With DD-PBE0 on HSE06 geometries, we obtain for P on Si's site in beta-Si3N4 (P63/m) (charge -2, spin 1/2, about C1 symmetry, nucleus: N with 2 Si at 1.73 Å and 1 P at 1.76 Å, 1.76 Å from the atom with the most spin) (remark: this charge is never the stable one) an isotropic ¹⁴N hyperfine coupling a of 1.03 MHz, an axial ¹⁴N hyperfine coupling b (A∥ = a + 2b) of 2.60 MHz, a quadrupole coupling eQVzz/h of ¹⁴N of -2.96 MHz and a net spin on the atom (in its Voronoi cell) of 0.057 electrons.
With HSE06, we obtain for the V_N defect in wurtzite GaN (charge +2, spin 1/2, about C3v symmetry, nucleus: N with 4 Ga at 1.90 to 1.97 Å, 1.9 Å from the atom with the most spin, mean of 3 alike) (remark: this charge is never the stable one) an isotropic ¹⁴N hyperfine coupling a of 4.58 MHz, an axial ¹⁴N hyperfine coupling b (A∥ = a + 2b) of 1.43 MHz, a quadrupole coupling eQVzz/h of ¹⁴N of 0.67 MHz, a field-gradient asymmetry η of 0.54, a net spin on the atom (in its Voronoi cell) of 0.027 electrons and a net s spin on the atom (in its PAW sphere) of 0.002 electrons.
Calculations on the N_Al defect in wurtzite AlN (No. 186) (charge -1, spin 1/2, about Cs symmetry, nucleus: N with 2 N at 1.45 Å, part of the defect and with the most spin) with PBEsol on HSE06 geometries yield an isotropic ¹⁴N hyperfine coupling a of 41.8 MHz, an axial ¹⁴N hyperfine coupling b (A∥ = a + 2b) of 32.1 MHz, a quadrupole coupling eQVzz/h of ¹⁴N of 4.51 MHz and a net spin on the atom (in its Voronoi cell) of 0.560 electrons.
With HSE06, we obtain for the Al_Si defect in sinoite (Si2N2O) (charge +1, spin 1, about C1 symmetry, nucleus: N with 2 Si at 1.76 to 1.77 Å and 1 Al at 1.90 Å, with the most spin, mean of 2 alike) an isotropic ¹⁴N hyperfine coupling a of 12.0 MHz, an axial ¹⁴N hyperfine coupling b (A∥ = a + 2b) of 17.9 MHz, a quadrupole coupling eQVzz/h of ¹⁴N of 4.51 MHz, a field-gradient asymmetry η of 0.37, a net spin on the atom (in its Voronoi cell) of 0.762 electrons and a net s spin on the atom (in its PAW sphere) of 0.018 electrons.
Calculations on the O_N defect in c-BN (charge 0, spin 1/2, about Td symmetry, nucleus: N with 4 B at 1.56 to 1.57 Å, 2.98 Å from the atom with the most spin, mean of 6 alike) with r2SCAN on HSE06 geometries (remark: this charge is never the stable one; may not be the lowest state of this charge; not fully relaxed; the cell is far too small for this state; in a test radical the isotropic part was over 25% off the all-electron value) yield an isotropic ¹⁴N hyperfine coupling a of 14.0 MHz and an axial ¹⁴N hyperfine coupling b (A∥ = a + 2b) of -0.02 MHz.